Task: estimate the HSE06 hybrid DFT result for an O vacancy with added H and NH2 near the interface of SiO2 on Si(001) (model 2) (at a depth of 0.8 Å in the Si from interface 1) (remark: one site in one model; this method missed its lab check).
Answer: A_iso(29Si) of the atom with the highest spin population, q = +1 -303.0 MHz

Q: What does HSE06 hybrid DFT give for an O vacancy with added H near the interface of Al₂O₃ on the (0001) face of 4H-SiC (depth 0.8 Å in a-Al₂O₃ from interface 1, on Si-face 4H-SiC (0001)) (remark: one site in one model; this method missed its lab check)?
A: The A_iso(29Si) of the atom with the highest spin population, q = 0 is -656.2 MHz.

Q: What does HSE06 hybrid DFT give for Sb on Si's site near the interface of SiO2 on Si0.75Ge0.25(001) strained to Si (site in the amorphous SiO₂ film, 1.7 Å off interface 1, CN = 4 (O)) (remark: one site in one model; this method missed its lab check)?
A: The A_iso(29Si) of the atom with the highest spin population, q = 0 is -636.8 MHz.

Task: estimate the HSE06 hybrid DFT result for a Si vacancy near the interface of pseudomorphic Si on Si0.75Ge0.25(001) (2.0 Å into the Si from interface 1, at a site bonded to 4 Si) (remark: one site in one model; this method missed its lab check).
Answer: A_iso(29Si) of the atom with the highest spin population, q = -1 -369.0 MHz

Task: estimate the HSE06 hybrid DFT result for a Si vacancy near the Si₄O₅N₂/Si(001) interface (depth 3.4 Å in Si (interface 1), site coordinated by 4 Si) (remark: one site in one model; this method missed its lab check).
Answer: A_iso(29Si) of the atom with the highest spin population, q = +1 -276.5 MHz

Q: What does HSE06 hybrid DFT give for substitutional S on the Si site with added H near the Si₃N₄/Si(001) interface (at a depth of 3.3 Å in the Si from interface 1) (remark: one site in one model; this method missed its lab check)?
A: The A_iso(29Si) of the atom with the highest spin population, q = 0 is -319.4 MHz.

Task: estimate the HSE06 hybrid DFT result for interstitial O near the interface of SiO2 on the polar faces of 4H-SiC (4.6 Å into the 4H-SiC from interface 1, the Si face, (0001), of 4H-SiC against SiO2, bonded to 1 C + 1 Si at charge 0, bonded to 3 Si at charge -2) (remark: one site in one model; a charge may be bound only by the small cell; this method missed its lab check).
Answer: A_iso(29Si) of the atom with the highest spin population, q = -1 -59.9 MHz